Computed values

1. tetragonal CuAuSn in I4/mmm, (001) facet, d$_{slab}$ = 19.2 Å: GGA-PBE work function 4.47 eV
2. O3I in P-1, sheet, 2 layers: PBE0@PBE calculated smallest direct gap 4.061 eV